Computed values

According to HSE06-D3(BJ)//r²SCAN+rVV10, the reaction O-HfCl3* + H → O-HfCl2* + HCl (ligand's removal by a hydrogen atom; following O-H* + HfCl4 → O-HfCl3* + HCl; the grafted Hf is bonded to one O and one OH of the surface) on α-cristobalite SiO2(101) with 4.9 single silanols per nm² (1.63 nm² cell) (remark: not checked against measurements) has an energy of adsorption before reaction, with negative values for bound states of 0.01 eV, an energy of reaction between isolated reactants and isolated products of 0.83 eV, an E(separated products, best site found) − E(separated reactants) of 0.77 eV, a product-complex energy relative to the separated reactants (products adsorbed, not yet desorbed) of 0.37 eV and a desorption energy of the volatile product of 0.46 eV.

According to RPBE//r²SCAN+rVV10, the etch step (*Si)SiF3 + H2O(g) → *SiH + SiF3(OH)(g) (H2O breaking the last Si-Si back bond; once the site has reacted with 2 F2) on fluorine-passivated Si(100)-2×1 surface with one fluorine atom on each dimer atom (1.18 nm² supercell) (remark: not checked against measurements) has an energy change on adsorption of the intact reactant (negative if bound) of 0.12 eV.

According to HSE06-D3(BJ)//r²SCAN+rVV10, the reaction H(g) + Cl* → HCl(g) (abstraction by a radical) at a surface Si atom on Cl-covered Si0.5Ge0.5(001)-2×1, strained to the lattice of Si (−2.0%) (2.36 nm² cell) (remark: not checked against measurements; one random arrangement of the alloy) has an energy of adsorption before reaction, with negative values for bound states of -0.01 eV, an energy of reaction between isolated reactants and isolated products of -0.31 eV, a product-complex energy relative to the separated reactants (products adsorbed, not yet desorbed) of -0.62 eV and a desorption energy of the volatile product of 0.31 eV.

According to RPBE//r²SCAN+rVV10, the reaction N-SiH2(NEt2)* + N → N-SiH2(NEtCHMe)* + NH (hydrogen abstraction by a radical; following N-H* + SiH2(NEt2)2 → N-SiH2(NEt2)* + HNEt2; the grafted Si is bonded to one NH of the surface) on (0001) face of β-Si$_3$N$_4$ bearing 6.0 NH$_2$ and 6.0 NH per 100 Å² (1.50 nm² surface cell) (remark: not checked against measurements; no other adsorption site was searched) has an energy change on reactant adsorption (adsorbed minus separated) of -0.03 eV.